DFT results

crystal  system  method  remark  isotropic ⁹¹Zr hyperfine coupling a [MHz]
m-O2Zr  substitutional indium on the zirconium site (In_Zr), charge +1, spin 1, about C1 symmetry, nucleus: Zr with 7 O at 2.08 to 2.21 Å, 3.75 Å from the atom with the most spin  PBEsol on HSE06 geometries  a lower, rearranged state exists; the isotropic part is numerically unsure by about 3 MHz; the isotropic part lacks core polarization  5.31